When rhombohedral zirconium(IV) telluride (ZrTe2) (R-3m) is calculated with r2SCAN+rVV10, the shear modulus is 12.8 GPa, the Young's modulus is 32.9 GPa, the Poisson ratio is 0.28, the density is 5.98 g/cm³, the hydrostatic bulk modulus is 23.6 GPa and the universal anisotropy index is 4.8. Experimentally, ZrTe2 (P-3m1) has a density of 6.38 g/cm³.
We ran r²SCAN on monoclinic Mg6PdZn5 (P2/m) and found that its interband ε2 (0.5 eV) is 133, its interband ε2 (0.75 eV) is 80, its interband ε2 (1 eV) is 55, its interband ε2 (1.25 eV) is 50, its interband ε2 (1.5 eV) is 33 and its interband ε2 (2 eV) is 14.